Formula; Symmetry; Functional; Result
K₂Au₃; Immm, orthorhombic; r2SCAN; r2SCAN square-wire resistivity ρ (w = 8 nm, T = 300 K) 20.3 μΩ cm
alpha-quartz germanium(IV) oxide; -; harmonic phonons in HSE06 (as a correction to r²SCAN's); "average phonon frequency (HSE06) 432 cm^-1; ZPE (HSE06) 80.4 meV per atom; phonon ω_min over cell-doubling q (HSE06, < 0 if imaginary) 47 cm^-1; HSE06 maximum phonon frequency ω_max 982 cm^-1; per-axis RMS thermal displacement of Ge atoms at 0 K from HSE06 0.0381 Å; ⟨F⟩_Ge (HSE06) 618 N/m"